Formula  Space group  System  Theory  DOS within ~0.4 eV of EF [states/eV per atom]
Cu₂PdSn  Pmn2₁  neutral Pd(Sn), simulation box of 32 atoms  HSE06  0.287
Pt₅AlSi  P4/mmm  Cd(Al), on 1 of 4 sublattice sites  r2SCAN  0.462